DFT results

- MoCl₅* on CO-precovered Mo(321), 7.2 CO nm⁻², 1.11 nm² of surface per periodic cell: r2SCAN+rVV10//rev-vdW-DF2 (remark: the same calculation in rev-vdW-DF2 missed its lab check on clean surfaces; the layer rearranges into a higher form than its reference, and a lower one may exist; it may split as it lands) ΔE_ads (negative for stable adsorption) -4.55 eV
- Mo-Al compound Mo₃Al (space group Pm-3n), one C atom captured by the Al monovacancy, C at a site neighboring 6 Mo: r2SCAN+rVV10 on rescaled r2SCAN geometries (remark: not checked against measurements) interstitial C–vacancy binding energy without zero-point correction (positive = attractive) 2.05 eV, zero-point-corrected vacancy binding energy E_bind of interstitial C (ZPE from r2SCAN, positive when binding is favorable) 2.10 eV
- H transfer from adsorbed NH₃ to the surface, leaving adsorbed NH₂, on Rh(111) already bearing 1.9 MeCp ligands per square nanometer, 1.57 nm² of surface per periodic cell: rev-vdW-DF2 (remark: not checked against measurements) energy change of the surface reaction, each species adsorbed on its own 0.08 eV
- Al on Hf's site near the interface of amorphous HfO2 on amorphous SiO2, 0.2 Å into the amorphous HfO2 from interface 2, at a site bonded to 7 O: HSE (remark: one site in one model; the glass itself may hold the carrier; not converged with the cell's size; this method missed its lab check) vertical charge transition level above the VBM of amorphous HfO₂ (charge 0 → -1) 2.95 eV, Franck-Condon relaxation energy in charge state -1 after the vertical transition from 0 2.14 eV, mass-weighted atomic displacement on charge capture or emission, ΔQ (0/-1) 7.6 amu^½ Å